Simulation summary

When hexagonal Mg3PdAl3Si2 (P-62m, no. 189) is calculated with r2SCAN, the C11 is 158 GPa, the C12 is 56.2 GPa, the C13 is 58.3 GPa, the C33 is 143 GPa and the C44 is 49.4 GPa.

We ran r2SCAN on tetragonal YPdSi3 (I4mm, no. 107) and found that its shortest Pd–Si bond length is 2.35 Å and its shortest Y–Si bond length is 3.10 Å.

When orthorhombic Ca2Au3As (Fmmm, no. 69) is calculated with r2SCAN, the DOS at the Fermi level is 0.33 per eV per atom.

We ran HSE06 on monoclinic Fr2AmCl8 (C2/m, no. 12) and found that its computed minimum direct band gap is 2.11 eV.

When orthorhombic BaYCuSi3 (Fmmm, no. 69) is calculated with r2SCAN, the N_5d(E_F) of Ba in states/(eV·Ba atom) is 0.72, the N_4d(E_F) of Y in states/(eV·Y atom) is 0.94, the N_3d(E_F) of Cu in states/(eV·Cu atom) is 0.081 and the N_3p(E_F) of Si in states/(eV·Si atom) is 0.21.

When La5Pb3S (P63/mcm) is calculated with r2SCAN, the average Bader volume of La is 25.9 Å3, the average Bader volume of Pb is 44.7 Å3 and the average Bader volume of S is 26.0 Å3.

When FeGa2Se4 (I-4) is calculated with r2SCAN, the electron effective mass is 2.80 m_0.

We ran r2SCAN+rVV10 on Ba6P3S (P21/c) and found that its average Bader charge of Ba is 1.21 e, its average Bader charge of P is -1.92 e and its average Bader charge of S is -1.51 e.

We ran r2SCAN on RaPdTeO6 (P312) and found that its ab-plane hole mass is 3.9 m_0 and its hole mass parallel to the c-axis is 5.9 m_0.

We ran r2SCAN on gamma-Nb4N3 and found that its average Bader volume of Nb is 13.1 Å3 and its average Bader volume of N is 10.3 Å3.

When hexagonal LaIr3Si2 (P6/mmm, no. 191) is calculated with r2SCAN, the ρλ product along the least favorable axis is 30.1 ×10⁻¹⁶ Ω m².

When orthorhombic La5Co2Al3 (Cmcm, no. 63) is calculated with r2SCAN, the per-atom electron population of the occupied La(5d) states is 2.3, the band center ε_5d − E_F of occupied La states is -1.66 eV, the per-atom electron population of the occupied La(4f) states is 0.2, the band center ε_4f − E_F of occupied La states is -1.13 eV, the per-atom electron population of the occupied Co(3d) states is 8.0 and the band center ε_3d − E_F of occupied Co states is -1.53 eV.

When tetragonal Sc2Pt2Sn (P4/mbm, no. 127) is calculated with r2SCAN, the ρλ product along the least favorable axis is 19.0 ×10⁻¹⁶ Ω m².

When MnNbS5 (P21/m) is calculated with r2SCAN+rVV10, the ħω_p is 1.73 eV, the Fermi velocity v_F (rms) is 2.32 ×10⁵ m/s, the product of electrical resistivity ρ and carrier mean free path λ is 44.3 ×10⁻¹⁶ Ω m², the minimum unscreened plasma frequency is 0.53 eV, the maximum Drude plasma frequency is 2.83 eV and the ρ × λ (best axis) is 17.3 ×10⁻¹⁶ Ω m².

When hexagonal BaPd5 (P6/mmm, no. 191) is calculated with r2SCAN, the ħω_p is 4.05 eV, the Fermi velocity v_F (rms) is 3.67 ×10⁵ m/s, the product of electrical resistivity ρ and carrier mean free path λ is 11.7 ×10⁻¹⁶ Ω m², the minimum unscreened plasma frequency is 3.65 eV, the maximum Drude plasma frequency is 4.75 eV and the ρ × λ (best axis) is 8.21 ×10⁻¹⁶ Ω m².

We ran r2SCAN on tetragonal CaScHfPt2 (I-4m2, no. 119) and found that its DOS at the Fermi level is 0.75 per eV per atom.

We ran r2SCAN+U on tetragonal NiRhNbO6 (P42nm, no. 102) and found that its per-atom electron population of the occupied Ni(3d) states is 8.1, its mean energy of the filled nickel 3d states measured from the valence band edge is -2.88 eV, its per-atom electron population of the occupied Rh(4d) states is 6.7, its mean energy of the filled rhodium 4d states measured from the valence band edge is -3.88 eV, its per-atom electron population of the occupied Nb(4d) states is 2.5 and its mean energy of the filled niobium 4d states measured from the valence band edge is -4.34 eV.

We ran r2SCAN on tetragonal Pt5GeSb (P4/mmm, no. 123) and found that its mean imaginary part of the interband dielectric function from 800 to 2500 nm is 26.

We ran r2SCAN+rVV10 on monoclinic Li2AgPbCl6 (C2/c, no. 15) and found that its net magnetic moment μ is 0.00 μ_B/atom.

When triclinic C24H24N6O8S2Zn (P-1, no. 2) is calculated with r2SCAN+rVV10, the shortest Zn–O bond length is 2.12 Å.

When tetragonal Rh2IrAu (P4/mmm, no. 123) is calculated with r2SCAN, the volume per atom is 14.8 A^3/atom.

We ran r2SCAN on tetragonal SrAg12 (I4/mmm, no. 139) and found that its C11 is 135 GPa, its C12 is 47.4 GPa, its C13 is 65.3 GPa, its C33 is 120 GPa, its C44 is 19.8 GPa and its C66 is 13.3 GPa.

We ran r2SCAN on orthorhombic ScHf7 (Immm, no. 71) and found that its unscreened plasma energy of the conduction electrons is 2.29 eV, its lowest principal unscreened plasma frequency is 2.20 eV, its lowest plasmon energy ħω_pl is 16.06 eV, its plasmonic figure of merit −ε′/ε″ at 633 nm is 0.05, its solar absorptance α_s (opaque) is 41 % and its VLT (10 nm film) is 21 %.

When rhombohedral K2NpI6 (R-3, no. 148) is calculated with r2SCAN+rVV10 shifted to the HSE06 gap, the computed absorption threshold measured from the band-gap energy is 0.12 eV, the energy at which direct absorption first reaches 10 per micrometre is 2.70 eV, the coefficient of direct absorption for 589 nm light is 0.00 per μm and the ideal solar conversion efficiency of a 0.5 micron thick PV cell without phonon-assisted absorption is 12.5 %.